DFT results

ScMgIn in P63/mmc by DFT (r2SCAN) -> λ⟨ω²⟩ (r2SCAN, with any SOC correction) 42 meV², logarithmic average phonon frequency ω_log in r2SCAN, including any spin-orbit correction 18.2 meV
Ba3Ni2O6 in I4/mmm by r²SCAN, with independent particles -> k_film(193 nm) 0.50, index of refraction of the film at 193 nm 1.93, thickness for OD 3 at 193 nm 209 nm
La3Ni2Si3 in Cmcm by DFT (r2SCAN) -> K0 65 GPa
Mn2Sn3O8 in P63mc by r²SCAN+U -> atomic volume 13 Å^3/atom